Calculated properties

We ran DFT-HSE06 on Ag substituting for Hg (Ag_Hg) in CdHgZn2Se4 (Pm) (1-in-4 replacement) and found that its calculated max. energy gap near EF is 1.143 eV and its calculated HOMO-LUMO gap is 0.000 eV. When Hf substituting for Rh (Hf_Rh) in RhSn2 (I4/mcm) (1-in-8 replacement) is calculated with DFT-PBEsol, the a is 6.510 Å, the cell parameter along the c axis is 5.645 Å, the average bond length at the dopant site (10 nearest neighbors) is 2.887 Å and the change in average atomic volume is 2.953 %. We ran r2SCAN+D3(BJ) on the (110) facet of TiMoSn (I4/mmm) (t_film = 6.7 Å) and found that its work function Φ is 4.47 eV. We ran DFT-PBEsol on a film, in (001) orientation, of CoNi (thickness ≈ 8 Å, indexed as {10-11} in the underlying hexagonal cell, Ir substituted for the outermost Co) and found that its work function Φ is 5.52 eV. We ran DFT-PBEsol on a neutral W-on-Nb antisite defect (W_Nb) in Nb2W3Mo2 (R-3m) (28-atom host supercell) and found that its density of electronic states g(E) within roughly 0.4 eV on either side of the Fermi level is 0.459 states/eV per atom. We ran DFT-r2SCAN on the (100) facet of Fe2ZrSi2 (I4/mmm) (t_film = 3.8 Å) and found that its density of electronic states g(E) within roughly 0.2 eV on either side of the Fermi level is 0.576 states/eV per atom, its near-EF spin polarization is -6.20 % and its largest local spin magnetic moment μ_spin is 2.175 Bohr magnetons. When Ag substituting for Ti (Ag_Ti) in D022 TiAl3 (1-in-16 replacement) is calculated with DFT-r2SCAN, the density of electronic states g(E) within roughly 0.4 eV on either side of the Fermi level is 0.409 states/eV per atom. When a neutral S-on-Se antisite defect (S_Se) (site 2 of 2) in Cd7S4Se2Te (R3m) (42-atom host supercell) is calculated with HISS+SOC, the calculated max. energy gap near EF is 0.612 eV and the calculated HOMO-LUMO gap is 0.612 eV.